[GGA-PBEsol] AgAuS (Fddd), +1.2% (001) biaxial strain: E(ε) − E(0) = 0.549 meV/atom, mean biaxial stress (tension positive) = 0.412 GPa
[GW (G₀W₀@PBE)] t-zirconium dioxide, +1% uniaxial strain parallel to [110]: theoretical minimum direct energy gap = 5.568 eV [measured: ZrO2 (tetragonal, P42/nmc): smallest direct gap = 5.87 eV (film, nanostructure, 5 nm layers in Al2O3 nanolaminate, Al2O3 absorption subtracted, optical transmission and reflection)]